First-principles data

Calculations on Tl₂SnF₆ (P-3m1, trigonal) with r2SCAN meta-GGA yield an effective mass of electrons of 0.62 mₑ.

With r2SCAN+rVV10, we obtain for PtC10N2H10Cl4 (C2/m) an effective mass of electrons of 3.40 mₑ.

With r2SCAN+U, we obtain for Ni₂Mn₃O₈ (Pmn2₁, orthorhombic) an effective mass of electrons of 1.60 mₑ.

Calculations on TlVPS5 (C2/m) with r2SCAN meta-GGA yield an effective mass of electrons of 5.10 mₑ.

Calculations on K2SiH5F (I4mm) with r2SCAN meta-GGA yield an effective mass of electrons of 0.59 mₑ.

With r2SCAN+rVV10, we obtain for C₆H₃ClF₃NO (P2₁/c, monoclinic) an effective mass of electrons of 29.00 mₑ.

Calculations on NaNb₁₀O₁₈ (P2₁/c, monoclinic) with r2SCAN meta-GGA yield an effective mass of electrons of 1.20 mₑ.

With r2SCAN+rVV10, we obtain for Tl₂HgZnCl₆ (C2/m, monoclinic) an effective mass of electrons of 0.71 mₑ.

With r2SCAN+rVV10, we obtain for Rb₂AgU₂S₆ (C2/m, monoclinic) an effective mass of electrons of 6.10 mₑ.

With r2SCAN+U+rVV10, we obtain for Tl₂AgVBr₆ (P-1, triclinic) an effective mass of electrons of 18.00 mₑ.

Calculations on CuPdF₄ (Pc, monoclinic) with r2SCAN meta-GGA yield an effective mass of electrons of 5.70 mₑ.

Calculations on Rb₂TeI₄Br₂ (C2/m, monoclinic) with r2SCAN+rVV10 yield an effective mass of electrons of 0.40 mₑ.

Calculations on Rb2MoS3 (P-1) with r2SCAN+rVV10 yield an effective mass of electrons of 5.10 mₑ.

With r2SCAN meta-GGA, we obtain for Ag₂GeO₃ (silver metagermanate) (P2₁2₁2₁, orthorhombic) an effective mass of electrons of 0.51 mₑ.

With r2SCAN meta-GGA, we obtain for LiZrRhGe (F-43m, cubic) an effective mass of electrons of 2.70 mₑ.

Calculations on Tl₂Ac₂NpS₆ (C2/m, monoclinic) with r2SCAN+rVV10 yield an effective mass of electrons of 9.80 mₑ.